Calculated properties

ScHfZr6 (P-6m2) by HSE => density of states within about 0.4 eV of the Fermi energy 0.583 states/eV per atom
ScRh$_4$Ga$_3$ (R$\bar{3}$m) by r²SCAN => cell volume per atom 14.1 Å3/atom
MgCd2Se3 (P-3m1) by HSEsol => computed energy gap 0.90 eV
shandite (Ni$_3$Pb$_2$S$_2$) by r²SCAN => a-axis lattice constant 5.628 Å, lattice parameter c 13.59 Å [observed: a = 5.576, c = 13.658 Å (shandite)]
NiCu$_8$ (I4/mmm) by r²SCAN => a-axis lattice constant 7.548 Å, lattice parameter c 3.568 Å, ρ 9.265 g/cc, mean nearest-neighbour (NN) spacing 2.503 Å, smallest interatomic separation 2.500 Å
Zn$_2$VO$_4$ (Imma), $\mathrm{Au_{Zn}}$ defect (4-fold site), 1 in every 8 substituted by N12 (remark: doubtful: it includes the strain energy of another functional's geometry) => ΔE$_{sub}$ 3.62 eV
Ni3Ge2 (Pmma) by r²SCAN => cell volume per atom 12.5 Å3/atom
Ti$_3$CuGa$_3$ (C2/m), neutral $\mathrm{V_{Ti}}$ defect (next to 3 Cu, 6 Ga and 4 Ti), 42-atom supercell, referenced to the pure elements by HSE (remark: doubtful: it includes the strain energy of another functional's geometry) => E$_f$ 2.29 eV